{"compound": "Pb4SSe2Te", "space_group": "C2/m", "method": "r2SCAN", "shortest S–neighbor distance in the first coordination shell [angstrom]": 3.029, "maximum first-shell bond length around sulfur [angstrom]": 3.066}
{"compound": "C4H7BrINS2", "space_group": "Cc", "method": "HSE06+D3", "shortest S–neighbor distance in the first coordination shell [angstrom]": 1.692, "maximum first-shell bond length around sulfur [angstrom]": 1.809}
{"compound": "C6Cl2N4S2", "space_group": "P2_1/c", "method": "HSE06+D3", "shortest S–neighbor distance in the first coordination shell [angstrom]": 1.578, "maximum first-shell bond length around sulfur [angstrom]": 1.581}
{"compound": "PbCu4SiS4Se2", "space_group": "Cm", "method": "r2SCAN", "shortest S–neighbor distance in the first coordination shell [angstrom]": 2.160, "maximum first-shell bond length around sulfur [angstrom]": 2.371}
{"compound": "TeSO4", "space_group": "C2/c", "method": "HSE06+D3", "shortest S–neighbor distance in the first coordination shell [angstrom]": 1.426, "maximum first-shell bond length around sulfur [angstrom]": 1.426}
{"compound": "HfS2Br2", "space_group": "C2/m", "method": "HSE06+D3", "shortest S–neighbor distance in the first coordination shell [angstrom]": 2.046, "maximum first-shell bond length around sulfur [angstrom]": 2.046}
{"compound": "SnPb5S6", "space_group": "P2/m", "method": "r2SCAN", "shortest S–neighbor distance in the first coordination shell [angstrom]": 2.934, "maximum first-shell bond length around sulfur [angstrom]": 3.006}
{"compound": "Ca4GeTe2S3", "space_group": "C2", "method": "HSE06", "shortest S–neighbor distance in the first coordination shell [angstrom]": 2.390, "maximum first-shell bond length around sulfur [angstrom]": 3.058}
{"compound": "CdAuKS2", "space_group": "P2/c", "method": "HSE06", "remark": "doubtful: two programs disagree under PBEsol", "shortest S–neighbor distance in the first coordination shell [angstrom]": 2.309}
{"compound": "Sn4SeS3Te4", "space_group": "Cm", "method": "r2SCAN+D3(BJ)", "shortest S–neighbor distance in the first coordination shell [angstrom]": 2.613, "maximum first-shell bond length around sulfur [angstrom]": 2.659}
{"compound": "SbAs5S3Se6", "space_group": "Cm", "method": "r2SCAN+D3(BJ)", "shortest S–neighbor distance in the first coordination shell [angstrom]": 2.374, "maximum first-shell bond length around sulfur [angstrom]": 3.089}
{"compound": "indium sulphide", "space_group": "Cc", "method": "HSE06", "shortest S–neighbor distance in the first coordination shell [angstrom]": 2.442, "maximum first-shell bond length around sulfur [angstrom]": 2.748}